Computed values

PBE0-D3(BJ)//ωB97X-D3(BJ) run on cleavage of the CHBr2–H bond in gas-phase CH2Br2 (remark: not checked against measurements) finished: D_0 = 3.95 eV
B2GP-PLYP-D3(BJ)//ωB97X-D3(BJ) run on removal of NSi2H6 from gaseous SnCl3(NSi2H6) to leave SnCl3 (remark: not checked against measurements) finished: D_0 = 3.45 eV
B2GP-PLYP-D3(BJ)//ωB97X-D3(BJ) run on NH2 + NH2 dissociation channel of the isolated N2H4 molecule, parent molecule: hydrazine (remark: not checked against measurements) finished: D_0 = 2.63 eV
B2GP-PLYP-D3(BJ)//ωB97X-D3(BJ) run on gas-phase dissociation SeMe(SiH3) → Se(SiH3) + CH3 (remark: not checked against measurements) finished: D_0 = 2.58 eV
PBE0-D3(BJ)//ωB97X-D3(BJ) run on gas-phase dissociation PH2(NEt2) → PH2 + NEt2 (remark: not checked against measurements) finished: D_0 = 2.61 eV
B2GP-PLYP-D3(BJ)//ωB97X-D3(BJ) run on the gas-phase dissociation NbOCl → NbCl + O (remark: not checked against measurements) finished: D_0 = 7.73 eV
CCSD(T)//ωB97X-D3(BJ) run on the gas-phase dissociation VOBr3 → VBr3 + O (remark: not checked against measurements; some of this molecule's thresholds have a large triples correction) finished: D_0 = 6.11 eV
CCSD(T)//ωB97X-D3(BJ) run on cleavage of the MoF–H bond in gas-phase MoHF (remark: not checked against measurements) finished: D_0 = 2.56 eV
PBE0-D3(BJ)//ωB97X-D3(BJ) run on gas-phase dissociation MoCp2Me2 → MoCp2Me + CH3 (remark: not checked against measurements) finished: D_0 = 1.79 eV
CCSD(T)//ωB97X-D3(BJ) run on cleavage of the Al(NH3)–H bond in gas-phase AlH(NH3) (remark: not checked against measurements; a structure keeps a stray imaginary mode) finished: D_0 = 3.09 eV
ωB97M-V//ωB97X-D3(BJ) run on gas-phase dissociation InCl3(PMe3) → InCl3 + PMe3 (remark: not checked against measurements) finished: D_0 = 1.48 eV
CCSD(T)//ωB97X-D3(BJ) run on reaction Rh(PH3)(g) → Rh(g) + PH3(g) (remark: not checked against measurements; a ground state's spin is unsure; an atom's spin-orbit lowering may be too small) finished: D_0 = 1.84 eV
r2SCAN-D4//ωB97X-D3(BJ) run on removal of CO from gaseous Ru(CO)4(N2) to leave Ru(CO)3(N2) (remark: not checked against measurements) finished: D_0 = 1.32 eV
r2SCAN-D4//ωB97X-D3(BJ) run on the gas-phase dissociation Ir(O2CH) → Ir + O2CH (remark: not checked against measurements; a ground state's spin is unsure) finished: D_0 = 3.06 eV
PBE0-D3(BJ)//ωB97X-D3(BJ) run on gas-phase dissociation tBuCl → CH3CCl(CH2)CH3 + H, parent molecule: tert-butyl chloride (remark: not checked against measurements) finished: D_0 = 4.14 eV
CCSD(T)//ωB97X-D3(BJ) run on reaction Ga(AsH3)(g) → Ga(g) + AsH3(g) (remark: not checked against measurements) finished: D_0 = 0.10 eV
CCSD(T)//ωB97X-D3(BJ) run on the gas-phase dissociation TiCl(NH3) → Ti(NH3) + Cl (remark: not checked against measurements; a ground state's spin is unsure) finished: D_0 = 4.68 eV
PBE0-D3(BJ)//ωB97X-D3(BJ) run on the gas-phase dissociation SiBr3 → SiBr2 + Br (remark: not checked against measurements) finished: D_0 = 2.36 eV
B2GP-PLYP-D3(BJ)//ωB97X-D3(BJ) run on gas-phase dissociation C6H5F → C6H4F (SMILES Fc1[c]cccc1) + H, parent molecule: fluorobenzene (remark: not checked against measurements) finished: D_0 = 4.89 eV
ωB97M-V//ωB97X-D3(BJ) run on gas-phase dissociation HfMe4 → HfMe3 + CH3 (remark: not checked against measurements) finished: D_0 = 3.58 eV
CCSD(T)//ωB97X-D3(BJ) run on cleavage of the WF3Cl–Cl bond in gas-phase WF3Cl2 (remark: not checked against measurements; a ground state's spin is unsure) finished: D_0 = 3.28 eV
PBE0-D3(BJ)//ωB97X-D3(BJ) run on cleavage of the CH3CH2CF2–F bond in gas-phase CF3CH2CH3, parent molecule: 1,1,1-trifluoropropane (remark: not checked against measurements) finished: D_0 = 5.28 eV
B2GP-PLYP-D3(BJ)//ωB97X-D3(BJ) run on gas-phase dissociation SnCl2(PMe3) → SnCl2 + PMe3 (remark: not checked against measurements) finished: D_0 = 1.20 eV
ωB97M-V//ωB97X-D3(BJ) run on the gas-phase dissociation PMe2(NHtBu) → PMe(NHtBu) + CH3 (remark: not checked against measurements) finished: D_0 = 2.98 eV
B2GP-PLYP-D3(BJ)//ωB97X-D3(BJ) run on reaction Hf(SH)(g) → Hf(g) + SH(g) (remark: not checked against measurements; spin-contaminated; an atom's spin-orbit lowering may be too small; the neutral has a lower form) finished: D_0 = 3.80 eV
PBE0-D3(BJ)//ωB97X-D3(BJ) run on gas-phase dissociation SiMe2Br2 → SiMe2Br + Br (remark: not checked against measurements) finished: D_0 = 4.07 eV
B2GP-PLYP-D3(BJ)//ωB97X-D3(BJ) run on the gas-phase dissociation HCOOMe → CH2OCHO + H, parent molecule: methyl formate (remark: not checked against measurements) finished: D_0 = 4.13 eV
ωB97M-V//ωB97X-D3(BJ) run on gas-phase dissociation AlMe2(Me-amd) → AlMe2 + Me-amd, Me-amd: N,N'-dimethylacetamidinato (remark: not checked against measurements) finished: D_0 = 5.21 eV
r2SCAN-D4//ωB97X-D3(BJ) run on cleavage of the SF2–F bond in gas-phase SF3 (remark: not checked against measurements) finished: D_0 = 2.87 eV
PBE0-D3(BJ)//ωB97X-D3(BJ) run on gas-phase dissociation Ga(iPr) → Ga + iPr (remark: not checked against measurements) finished: D_0 = 2.13 eV
CCSD(T)//ωB97X-D3(BJ) run on reaction Ga(O2CH)(g) → Ga(g) + O2CH(g) (remark: not checked against measurements) finished: D_0 = 4.89 eV
ωB97M-V//ωB97X-D3(BJ) run on removal of C2H4 from gaseous TiF4(C2H4) to leave TiF4 (remark: not checked against measurements) finished: D_0 = 0.15 eV